According to HSE06 with spin–orbit coupling, a Si0.1875Ge0.8125/Si0.9375Ge0.0625 heterostructure, pseudomorphic on Si0.5Ge0.5(001) has a barrier height for electrons going from the first layer to the second layer of -0.564 eV, a barrier height for holes going from the first layer to the second layer of 0.561 eV, a calculated band gap E_g of the first layer of 0.812 eV and a calculated band gap E_g of the second layer of 0.809 eV.
At the HSE06 with spin–orbit coupling level, Ge/Si0.3125Ge0.6875 on Si0.1875Ge0.8125(001) shows a barrier height for electrons going from the first layer to the second layer of -0.120 eV, a barrier height for holes going from the first layer to the second layer of 0.274 eV, a calculated band gap E_g of the first layer of 0.710 eV and a calculated band gap E_g of the second layer of 0.863 eV.
According to HSE06 with spin–orbit coupling, InP/Ge on In0.75Ga0.25P(110) (remark: this method failed a lab check: barrier for electrons) has a barrier height for electrons going from the first layer to the second layer of -0.237 eV. As measured, the interface of Ge with InP has a conduction band offset of 0.04 eV (Ge's edge is the higher, (110) face, amorphous Ge on InP(110), photoemission).
At the a dielectric-dependent hybrid with spin–orbit coupling level, a La0.5Y0.5LuO3/La0.5Bi0.5In0.5Lu0.5O3 heterostructure, pseudomorphic on La0.5Bi0.5In0.5Lu0.5O3(001) (remark: this method failed a lab check: barrier for electrons) shows a barrier height for electrons going from the first layer to the second layer of -2.02 eV.
According to HSE06 with spin–orbit coupling, an InAs/In0.6875Al0.3125As heterostructure, pseudomorphic on AlSb(001) has a barrier height for electrons going from the first layer to the second layer of 0.379 eV, a barrier height for holes going from the first layer to the second layer of 0.0365 eV, a calculated band gap E_g of the first layer of 0.175 eV and a calculated band gap E_g of the second layer of 0.591 eV.
At the HSE06 with spin–orbit coupling level, a Ge/In0.25Ga0.75As heterostructure, pseudomorphic on Ge(110) (remark: this method failed a lab check: barrier for electrons) shows a barrier height for electrons going from the first layer to the second layer of -0.169 eV.
According to HSE06 with spin–orbit coupling, InAs0.1875P0.8125/In0.5Al0.5As0.5P0.5 on InP(001) has a barrier height for electrons going from the first layer to the second layer of 0.529 eV, a barrier height for holes going from the first layer to the second layer of 0.0804 eV, a calculated band gap E_g of the first layer of 1.17 eV and a calculated band gap E_g of the second layer of 1.78 eV.
At the HSE06 with spin–orbit coupling level, an In0.75Ga0.25As/Al0.4375Ga0.5625As0.5Sb0.5 heterostructure, pseudomorphic on In0.25Al0.75As(001) shows a barrier height for electrons going from the first layer to the second layer of 1.04 eV, a barrier height for holes going from the first layer to the second layer of -0.165 eV, a calculated band gap E_g of the first layer of 0.468 eV and a calculated band gap E_g of the second layer of 1.34 eV.
According to HSE06 with spin–orbit coupling, a Ge/Si0.75Ge0.25 heterostructure, pseudomorphic on Si0.5Ge0.5(001) has a barrier height for electrons going from the first layer to the second layer of -0.476 eV, a barrier height for holes going from the first layer to the second layer of 0.665 eV, a calculated band gap E_g of the first layer of 0.681 eV and a calculated band gap E_g of the second layer of 0.869 eV.
At the HSE06 with spin–orbit coupling level, In0.5Al0.1875Ga0.3125As/Al0.0625Ga0.9375As0.125Sb0.875 on InP(001) shows a barrier height for electrons going from the first layer to the second layer of 0.622 eV, a barrier height for holes going from the first layer to the second layer of -0.810 eV, a calculated band gap E_g of the first layer of 0.931 eV and a calculated band gap E_g of the second layer of 0.743 eV.
According to HSE06 with spin–orbit coupling, an In0.3125Ga0.6875As/In0.125Al0.875As0.25P0.75 heterostructure, pseudomorphic on In0.25Ga0.75As(001) has a barrier height for electrons going from the first layer to the second layer of 0.294 eV, a barrier height for holes going from the first layer to the second layer of 0.639 eV, a calculated band gap E_g of the first layer of 0.809 eV and a calculated band gap E_g of the second layer of 1.74 eV.
According to HSE06 with spin–orbit coupling, a Si0.84375Ge0.15625/Si0.5625Ge0.4375 heterostructure, pseudomorphic on Si0.75Ge0.25(110) has a barrier height for electrons going from the first layer to the second layer of 0.119 eV, a barrier height for holes going from the first layer to the second layer of -0.261 eV, a calculated band gap E_g of the first layer of 1.05 eV and a calculated band gap E_g of the second layer of 0.911 eV.
At the HSE06 with spin–orbit coupling level, an In0.125Al0.6875Ga0.1875N/In0.25Ga0.75N heterostructure, pseudomorphic on In0.1875Ga0.8125N(0001) shows a barrier height for electrons going from the first layer to the second layer of -0.963 eV and a calculated band gap E_g of the second layer of 2.28 eV.
At the HSE06 with spin–orbit coupling level, an In0.3125Ga0.6875As/In0.3125Al0.6875As0.1875P0.8125 heterostructure, pseudomorphic on In0.25Ga0.75As(001) shows a barrier height for electrons going from the first layer to the second layer of 0.447 eV, a barrier height for holes going from the first layer to the second layer of 0.613 eV, a calculated band gap E_g of the first layer of 0.809 eV and a calculated band gap E_g of the second layer of 1.87 eV.
According to HSE06 with spin–orbit coupling, a GaP0.5Sb0.5/In0.3125Al0.6875P heterostructure, pseudomorphic on In0.3125Ga0.6875As(001) has a barrier height for electrons going from the first layer to the second layer of -0.347 eV, a barrier height for holes going from the first layer to the second layer of 0.897 eV, a calculated band gap E_g of the first layer of 1.28 eV and a calculated band gap E_g of the second layer of 1.83 eV.
According to HSE06 with spin–orbit coupling, a GaAs0.4375Sb0.5625/AlAs0.9375Sb0.0625 heterostructure, pseudomorphic on In0.125Al0.875As(001) has a barrier height for electrons going from the first layer to the second layer of -0.0777 eV, a barrier height for holes going from the first layer to the second layer of 1.12 eV, a calculated band gap E_g of the first layer of 0.786 eV and a calculated band gap E_g of the second layer of 1.83 eV.
According to a dielectric-dependent hybrid with spin–orbit coupling, a β-Al0.25Ga1.75O3/β-Al1.25In0.5Ga0.25O3 heterostructure, pseudomorphic on β-Al0.25Ga1.75O3(001) has a barrier height for electrons going from the first layer to the second layer of 0.213 eV, a calculated band gap E_g of the first layer of 5.30 eV and a calculated band gap E_g of the second layer of 5.60 eV.
At the HSE06 with spin–orbit coupling level, an In0.3125Ga0.6875As0.5625Sb0.4375/AlAs heterostructure, pseudomorphic on In0.25Al0.75As(001) shows a barrier height for electrons going from the first layer to the second layer of 0.209 eV, a barrier height for holes going from the first layer to the second layer of 1.15 eV, a calculated band gap E_g of the first layer of 0.466 eV and a calculated band gap E_g of the second layer of 1.82 eV.
According to HSE06 with spin–orbit coupling, an In0.75Ga0.25As0.5625P0.4375/In0.375Al0.625As heterostructure, pseudomorphic on InP(001) has a barrier height for electrons going from the first layer to the second layer of 0.602 eV, a barrier height for holes going from the first layer to the second layer of 0.115 eV, a calculated band gap E_g of the first layer of 0.894 eV and a calculated band gap E_g of the second layer of 1.61 eV.
According to HSE06 with spin–orbit coupling, a Hg0.6875Zn0.3125Se0.0625Te0.9375/Hg0.5625Mg0.4375Te heterostructure, pseudomorphic on CdTe(001) has a barrier height for electrons going from the first layer to the second layer of 0.468 eV, a barrier height for holes going from the first layer to the second layer of 0.360 eV, a calculated band gap E_g of the first layer of 0.140 eV and a calculated band gap E_g of the second layer of 0.968 eV.
At the HSE06 with spin–orbit coupling level, an In0.4375Ga0.5625As/In0.375Al0.625P heterostructure, pseudomorphic on In0.375Ga0.625As(001) shows a barrier height for electrons going from the first layer to the second layer of 0.479 eV, a barrier height for holes going from the first layer to the second layer of 0.631 eV, a calculated band gap E_g of the first layer of 0.723 eV and a calculated band gap E_g of the second layer of 1.83 eV.
At the HSE06 with spin–orbit coupling level, an In0.3125Ga0.6875As0.375Sb0.625/AlAs0.125Sb0.875 heterostructure, pseudomorphic on InAs(001) shows a barrier height for electrons going from the first layer to the second layer of 0.824 eV, a barrier height for holes going from the first layer to the second layer of 0.364 eV, a calculated band gap E_g of the first layer of 0.308 eV and a calculated band gap E_g of the second layer of 1.50 eV.
At the HSE06 with spin–orbit coupling level, an In0.6875Ga0.3125As/In0.5625Al0.3125Ga0.125As heterostructure, pseudomorphic on In0.625Al0.375As(001) shows a barrier height for electrons going from the first layer to the second layer of 0.384 eV, a barrier height for holes going from the first layer to the second layer of 0.167 eV, a calculated band gap E_g of the first layer of 0.464 eV and a calculated band gap E_g of the second layer of 1.02 eV.
According to HSE06 with spin–orbit coupling, a Zn0.25Cd0.75Se/Cd0.25Mg0.75Se heterostructure, pseudomorphic on Zn0.25Cd0.75Se(001) has a barrier height for electrons going from the first layer to the second layer of 0.762 eV, a barrier height for holes going from the first layer to the second layer of 0.552 eV, a calculated band gap E_g of the first layer of 1.54 eV and a calculated band gap E_g of the second layer of 2.85 eV.